Q: What does G0W0@r²SCAN (with r²SCAN's spin-orbit coupling added) give for RbNbF6 [Fm-3m]?
A: The calculated spin-orbit-corrected G0W0 minimum direct gap is 10.70 eV and the calculated Eg,dir − Eg (G0W0+SOC) is 0.00 eV.

Q: What does r²SCAN give for MgFeNi₂Sb₂ (magnesium iron nickel antimonide) [I4̄2d, no. 122]?
A: The mass density is 7.04 g/cm^3, the decomposition energy ΔEd (compound minus competing phases) is 22 meV atom⁻¹, the atomization energy per atom is 3.75 eV/atom and the electronic DOS g(EF) is 0.19 per eV per atom.

Task: estimate the PBE result for SnSO₄ [C2, no. 5].
Answer: mass density 3.71 g/cm^3, decomposition energy ΔEd (compound minus competing phases) -13 meV atom⁻¹ and atomization energy per atom 4.48 eV/atom
Experimentally, SnSO4 (Pnma) has a density of 4.15 g/cm³ (experimental, not X-ray).

Task: estimate the r²SCAN+rVV10 result for Th₆O₃N₃Te₈ [Amm2, no. 38].
Answer: volume per atom 24 Å³/atom